{"compound": "HCl* + O* → OH* + Cl* on Mo(110)", "method": "optB88-vdW//rev-vdW-DF2", "remark": "the same calculation in rev-vdW-DF2 missed its lab check; no saddle, as the path falls straight to the products; the top lies below the separated reactants or products", "maximum energy along the proposed reaction path, relative to the separately adsorbed reactants [eV]": -0.06}